rev-vdW-DF2 run on CFO adsorbed on Rh(111) finished: d_min(O–Rh), adsorbate O to surface Rh = 2.17 Å, d_min(C–Rh), adsorbate C to surface Rh = 1.95 Å, d(O–C) in the adsorbate = 1.25 Å, d(C–F) in the adsorbate = 1.35 Å